DFT (PBEsol) run on cubic mercuric telluride (HgTe) in F4̄3m finished: mass per unit volume = 7.90 g/cm^3, energy above the convex hull of competing phases = -145 meV per atom, DOS at the Fermi level = 0.01 per eV per atom [measured: density 8.2 g/cm³ (300 K)]
r2SCAN meta-GGA run on BaSi2O5 in C2/c finished: mass per unit volume = 3.72 g/cm^3, energy above the convex hull of competing phases = -3 meV per atom, cohesive energy = 6.37 eV atom⁻¹ [measured: BaSi2O5 (sanbornite, Pnma): density 3.77 g/cm³ (single crystal, calculated from X-ray cell)]
r2SCAN meta-GGA run on monoclinic RuMgLaBaO₆ in Cm finished: mass per unit volume = 6.51 g/cm^3, energy above the convex hull of competing phases = 14 meV per atom, cohesive energy = 5.75 eV atom⁻¹
DFT (PBEsol) run on BiPdSe in P213 finished: mass per unit volume = 9.89 g/cm^3, energy above the convex hull of competing phases = -26 meV per atom, DOS at the Fermi level = 0.41 per eV per atom [measured: density 9.86 g/cm³ (padmaite)]